First-principles data

Calculations on an individual Cl atom on the (100) surface of Mo with DFT (PBEsol) yield a shortest interatomic distance to Mo at the equilibrium adsorption site (lowest in energy) of 2.58 Å, a height above the topmost atom of the clean surface at the most stable adsorption site of 1.65 Å, a net Bader charge at the lowest-energy adsorption site of -0.67 e and an absolute value of the Hirshfeld-projected spin moment on the adatom, most stable site of 0.00 Bohr magnetons.